Calculated properties

r2SCAN predicts that AlB2-type LuB2 (P6/mmm) has a Young's modulus of 415 GPa. r2SCAN predicts that Co3Ga3O8 (R-3m) has a density of 5.99 g/cm³, an energy above competing phases of 42 meV/atom and a cohesive energy of 4.92 eV/atom. r2SCAN, from the optical spectrum predicts that Mg2VCO2 (I4/mmm) has a plasma energy of the free electrons of 2.86 eV. r2SCAN+DMFT at 600 K with a fixed double counting predicts that Co3NiB2 (Pma2) (double counting: fixed, bands: r2scan, kelvin: 600) has a resistivity's change with a tenth of the assumed scattering rate of 45 % and a paramagnet's electronic thermal conductivity at 600 K by DMFT of 23.4 W/(m K). r2SCAN predicts that the (2-1-12) surface of Mn4FeGe3 (P-31m) has a surface energy of 1.27 J/m². r2SCAN+rVV10 gives Lu4C3 (I-43d) (temperature: 300) a lattice thermal conductivity in its best direction at 300 K by the Boltzmann equation in r2SCAN of 6.31 W/(m K), a mean lattice thermal conductivity with one isotope of each element at 300 K by the Boltzmann equation in r2SCAN of 6.36 W/(m K), a share of the heat-carrying phonons' scattering that is by four-phonon collisions at 300 K by the Boltzmann equation in r2SCAN of 17.4 %, a free path beyond which half of the heat is carried at 300 K by the Boltzmann equation in r2SCAN of 13.3 nm, a lattice thermal conductivity along a at 300 K by the Boltzmann equation in r2SCAN of 6.31 W/(m K) and a lattice thermal conductivity along b at 300 K by the Boltzmann equation in r2SCAN of 6.31 W/(m K). r2SCAN+rVV10 gives Na2S3 (Pnma) a net moment of 0.00 μB per atom. r2SCAN gives NbCu7 (Fm-3m) a largest atomic moment of 0.94 μB, a magnetisation of 0.22 T, a size of the spin polarisation at Fermi level of 39 % and a lead of parallel spins over the best other order of 79 meV per magnetic atom. AMSET without the carriers' screening of phonons (r2SCAN's bands fitted to HSE06's, with spin-orbit coupling) predicts that AgScTe2 (P3m1) (temperature: 900, bands: hse06, carriers: electrons, doping: 19) has a mobility of electrons at 900 K by AMSET of 7 cm²/(V s), a mobility of electrons at 900 K by AMSET along the second-best axis of 9 cm²/(V s), a share of polar phonons in the pure crystal's scattering of electrons at 900 K of 92 %, a rate at which polar phonons scatter electrons in the pure crystal at 900 K of 254.8 per ps, a mobility with 10¹⁹ electrons per cm³ at 900 K by AMSET of 7 cm²/(V s) and a conductivity with 10¹⁹ electrons per cm³ at 900 K by AMSET of 11 S/cm. r2SCAN gives a LiGe(112) slab (P4/mmm) a work function of 3.84 eV. r2SCAN gives a Na4AgAu(110) slab (I422) a surface energy of 0.37 J/m². HSE06 gives Sr2PdO3 (Immm) a calculated least direct gap of 2.29 eV. PBEsol gives the (110) surface of TlCd4O4 (I4/m) a work function of 3.52 eV. r2SCAN+rVV10 predicts that CsAgIn2Te4 (C2/c) has a density of 5.33 g/cm³, an energy above competing phases of -1 meV/atom and a cohesive energy of 3.03 eV/atom. r2SCAN+rVV10 predicts that NaLi7Mg4Cd4Bi8 (I-4m2) has an energy of formation of -0.41 eV per atom. r2SCAN predicts that Sc6Os6Ge3SiB2 (P-6) has an energy of formation of -0.74 eV per atom. HSE06 gives CaLa(O2)2F (P1) a calculated least direct gap of 5.47 eV. Boltzmann equation in r2SCAN+U, with W's mass set to 52 predicts that WBO3 (R-3c) (temperature: 300, mass of: W, mass: 52.0) (remark: without scattering by spins) has a lattice thermal conductivity along b at 300 K by the Boltzmann equation in r2SCAN+U, with one element's mass changed of 40.95 W/(m K) and a lattice thermal conductivity along c at 300 K by the Boltzmann equation in r2SCAN+U, with one element's mass changed of 39.26 W/(m K). HSE06 gives CdZnSbAs (Pca21) a calculated band gap of 0.53 eV. r2SCAN+rVV10 predicts that a K2HfReO6(10-12) slab (P-6m2) (remark: may be polar) has a surface energy of 0.89 J/m². r2SCAN predicts that CaGa2O4 (Cmcm) has a density of 5.56 g/cm³, an energy above competing phases of 48 meV/atom and a cohesive energy of 5.11 eV/atom. r2SCAN with the coupling to phonons gives Ti2Nb3Cu2 (I4/mmm) (spin-orbit: if heavy) a Sommerfeld coefficient γ in r2SCAN, with any correction for spin-orbit coupling of 31.88 mJ/(mol K²). HSE06 predicts that MgCd2P2 (P-3m1) has an assured complexity factor of the holes in HSE06 of 5.2, an assured density-of-states mass of the holes in HSE06 of 1.54 mₑ, a complexity factor of the electrons in HSE06 of 6.5, an electron mass in HSE06, in the lightest direction of 0.22 mₑ, an electron mass in HSE06, in the heaviest direction of 0.22 mₑ and a least vertical distance from the electrons' band to the next, near its edge, in HSE06 of 0.90 eV. r2SCAN gives Y2N (R-3m) a resistivity at 300 K of a square wire 8 nm wide in r2SCAN, with any correction for spin-orbit coupling of 47.5 μΩ cm, a Drude lifetime of the electrons at 300 K in r2SCAN, with any correction for spin-orbit coupling of 9.1 fs, a phonon-limited resistivity at 77 K by Ziman's formula in r2SCAN, with any correction for spin-orbit coupling of 5.28 μΩ cm, a plasma energy in r2SCAN, with any correction for spin-orbit coupling of 3.43 eV, a rise of the phonon-limited resistivity with temperature at 300 K in r2SCAN, with any correction for spin-orbit coupling of 0.393 % per K and a ratio of the highest to the lowest resistivity by direction of 3.52.